Simulation summary

Q: What does WC give for ZrNiCu (space group No. 189)?
A: The DOS near E_F (about ±0.2 eV) is 0.725 states/eV per atom.

Task: estimate the GGA-PBEsol result for MnCoFe3Ni3 (space group No. 115) (on the lattice of MnCoPt3Ni3) (remark: doubtful).
Answer: DOS near E_F (about ±0.2 eV) 0.768 states/eV per atom, near-E_F spin polarization -41.95 % and largest local magnetic moment (spin contribution) 3.355 μB

Task: estimate the optB88-vdW result for TiW (space group No. 67).
Answer: DOS near E_F (about ±0.2 eV) 1.410 states/eV per atom and avg. Fermi velocity v_F 2.914 10⁵ m/s

Q: What does GGA-PBE give for PbSn (space group No. 119)?
A: The DOS near E_F (about ±0.2 eV) is 0.585 states/eV per atom and the avg. Fermi velocity v_F is 11.52 10⁵ m/s.

Task: estimate the GGA-PBEsol result for InGeSbTe4 (space group I-4m2) (at 2 GPa).
Answer: DOS near E_F (about ±0.2 eV) 0.372 states/eV per atom

Q: What does GGA-PBEsol give for RuCuAg (space group No. 107) (+1% biaxial strain in the (110) plane)?
A: The DOS near E_F (about ±0.2 eV) is 0.883 states/eV per atom, the avg. Fermi velocity v_F is 3.964 10⁵ m/s, the elastic strain energy is 1.294 meV atom⁻¹ and the ⟨σ_∥⟩ (tension positive) is 1.648 GPa.

Q: What does GGA-PBEsol give for AuAlSn2O6 (space group No. 25) (at 5 GPa) (remark: doubtful)?
A: The DOS near E_F (about ±0.2 eV) is 0.190 states/eV per atom.

Q: What does GGA-PBE give for L12 PtNi3?
A: The DOS near E_F (about ±0.2 eV) is 1.608 states/eV per atom, the near-E_F spin polarization is -63.43 % and the largest local magnetic moment (spin contribution) is 0.679 μB.

Task: estimate the GGA-PBEsol result for cobalt monosilicide (space group No. 194) (started as wurtzite).
Answer: DOS near E_F (about ±0.2 eV) 0.821 states/eV per atom and total energy with respect to the P213 structure 782.1 meV atom⁻¹

Task: estimate the r²SCAN result for SrAl2SnO6 (space group P4/mmm) (remark: doubtful).
Answer: DOS near E_F (about ±0.2 eV) 0.120 states/eV per atom

Q: What does revTPSS give for NbWMoSi6 (space group No. 42) (+1.2% biaxial strain in the (001) plane)?
A: The DOS near E_F (about ±0.2 eV) is 0.293 states/eV per atom.

Q: What does WC give for Fe2CoPd (space group No. 160)?
A: The DOS near E_F (about ±0.2 eV) is 0.911 states/eV per atom, the avg. Fermi velocity v_F is 2.825 10⁵ m/s, the near-E_F spin polarization is -63.73 % and the largest local magnetic moment (spin contribution) is 2.829 μB.

Q: What does rev-vdW-DF2 give for anti-CdI2-type dititanium oxide (+1.5% biaxial strain in the (0001) plane)?
A: The DOS near E_F (about ±0.2 eV) is 0.371 states/eV per atom.

Q: What does GGA-PBEsol give for BaAg5 (space group P6/mmm) (-1.6% biaxial strain in the (0001) plane) (remark: doubtful)?
A: The DOS near E_F (about ±0.2 eV) is 0.448 states/eV per atom.

Task: estimate the GGA-PBEsol result for La3TlC (space group No. 221).
Answer: DOS near E_F (about ±0.2 eV) 0.731 states/eV per atom, G_Hill 36.54 GPa, VRH Young's modulus 91.24 GPa, C11 113.9 GPa, C12 33.80 GPa and C44 34.35 GPa

Task: estimate the GGA-PBE result for Ga3SbN4 (space group No. 215) (on the lattice of Ga3AlN4).
Answer: DOS near E_F (about ±0.2 eV) 0.340 states/eV per atom